DFT results

rev-vdW-DF2 run on the reaction (CH3)2NNH2* → N(CH3)2* + NH2* on Rh(111) precovered with 6.0 Cl per nm², 1.01 nm² cell (remark: this method missed its lab check on clean surfaces' barriers; the layer rearranges into a higher form than its reference, and a lower one may exist; any barrier to entering the layer is left out) finished: TS energy vs. gas-phase reactant = -0.75 eV
optB88-vdW//rev-vdW-DF2 run on reaction Mo((CH3)3CN)2Cl2* → Mo((CH3)3CN)Cl2* + (CH3)3CN* on Mo(110) precovered with 2.3 (CH3)3CN per nm², 1.75 nm² cell (remark: the same calculation in rev-vdW-DF2 missed its lab check on clean surfaces' barriers; the barrier may be too high, as the path starts above the reactants' lowest state) finished: TS energy vs. gas-phase reactant = -1.90 eV, ΔΔE_TS (covered − clean, each vs. gas phase) = 3.19 eV
optB88-vdW//rev-vdW-DF2 run on the reaction (CH3)2NNH2* → CH3N(CH2)NH2* + H* on Ru(0001) precovered with 2.0 CH2CHCHCH2 per nm², 1.02 nm² cell (remark: the same calculation in rev-vdW-DF2 missed its lab check on clean surfaces' barriers; any barrier to entering the layer is left out) finished: TS energy vs. gas-phase reactant = -0.60 eV
r²SCAN+rVV10//rev-vdW-DF2 run on the reaction Ir(CH2CHCHCH2)(Cp)* → Ir(CH2CHCCH2)(Cp)* + H* on Ir(111) precovered with 1.9 (Cp) per nm², 1.61 nm² cell (remark: the same calculation in rev-vdW-DF2 missed its lab check on clean surfaces' barriers; the layer has a lower arrangement that the search missed; any barrier to entering the layer is left out) finished: TS energy vs. gas-phase reactant = -0.89 eV
RPBE//rev-vdW-DF2 run on reaction Cu(Me-amd)* → Cu* + Me-amd* on Al-terminated θ-CuAl2(001) precovered with 2.2 Me-amd per nm², 1.83 nm² cell, Me-amd: N,N'-dimethylacetamidinate (remark: the layer has a lower arrangement that the search missed; the saddle has no imaginary mode on a rigid slab; the surface itself rearranges; any barrier to entering the layer is left out; the top lies below the separated reactants or products) finished: TS energy vs. gas-phase reactant = -2.08 eV
optB88-vdW//rev-vdW-DF2 run on SiH3N(CH3)2* → SiH2N(CH3)2* + H* elementary reaction on Si-terminated PtSi ((011) facet, axes b < a < c) with an Pt precoverage of 17.7 per nm², 1.58 nm² cell (remark: the same calculation in rev-vdW-DF2 missed its lab check on clean surfaces' barriers; the saddle has no imaginary mode on a rigid slab) finished: TS energy vs. gas-phase reactant = -1.31 eV
rev-vdW-DF2 run on Si3H8(a) → SiH3SiHSiH3(a) + H(a) on Si-terminated t-WSi2(112) predosed to a coverage of 8.0 Cl atoms/nm², 1.24 nm² cell (remark: this method missed its lab check on clean surfaces' barriers; the layer has a lower arrangement that the search missed; the surface itself rearranges; counts from the reactant's rearranged layer; the top may be too high, as its layer is in a higher form than the reactant's; may include a further rebuilding of the surface) finished: TS energy vs. gas-phase reactant = 1.09 eV, ΔΔE_TS (covered − clean, each vs. gas phase) = 1.32 eV